First-principles data

Crystal & Symmetry & System & Method & Result \\
\hline
Mg$_2$O$_8$Ru$_3$ & C2/m & - & r2SCAN & D$_{calc}$ 5.63 g/cm3; energy above the lowest-energy combination of other phases 103 meV/atom; crystal binding energy relative to isolated atoms 5.10 eV atom⁻¹; DOS at the Fermi level 0.15 per eV per atom \\
Al$_3$Ta$_2$ & C2/m & - & r2SCAN & shear modulus 94 GPa; Young's modulus 234 GPa \\
chalcopyrite AgAlS2 & I-42d & - & r²SCAN+rVV10 & magnetization M 0.0 μB/atom \\
CPtTa$_2$ & P6$_3$/mmc & - & r2SCAN & cell volume per atom 14 Å3/atom \\
VNi47Ge16 & I4/mmm & - & PBEsol & cell volume per atom 11 Å3/atom \\
CaGe$_2$Pd$_2$ & I4/mmm & - & r2SCAN & bulk elastic modulus 96 GPa \\
ordered InSb$_{0.25}$P$_{0.75}$(124) surface & Amm2 & - & r²SCAN+rVV10 & surface energy σ 0.7 J m-2 \\
Sr3MoO6 & R-3 & W on Mo's site & the study of a defect (r²SCAN, along one configuration coordinate) & full width at half maximum of the defect emission at 300 K 0.72 eV; Huang–Rhys parameter S of the defect center 27.1 \\